formula	space group	case	theory	remark	change in formation energy at a hydrostatic volume change of -1.5% (charge 0) [meV]	change in formation energy at a hydrostatic volume change of +1.5% (charge 0) [meV]	change in formation energy at -2% biaxial strain in the (001) plane (charge 0) [meV]	change in formation energy at +2% biaxial strain in the (001) plane (charge 0) [meV]	change in formation energy at -1% strain under uniaxial stress along [100] of the tetragonal cell in the most favourable orientation (charge 0) [meV]	change in formation energy at +1% strain under uniaxial stress along [100] of the tetragonal cell in the most favourable orientation (charge 0) [meV]
CuAu-I ordered In0.5Ga0.5As	P-4m2	complex formed by S replacing As and Be replacing Ga, ordered phase of the alloy, minimum-energy defect configuration at each q	HSE	not checked against measurements	-112	106	-165	142	-43	32